Computed values

At the r2SCAN level, Ba3Gd4O9 in R3 shows a Curie Weiss temperature of -8.0 K.